With PET-OMat-S+D3(BJ) (machine-learned potential), we obtain for Y2In3N5 [R-3m] a formation energy per atom of -0.72 eV atom⁻¹.

Calculations on Nb4Ni3P8 [P-4m2, #115] with PBE yield a formation energy per atom of -0.65 eV atom⁻¹.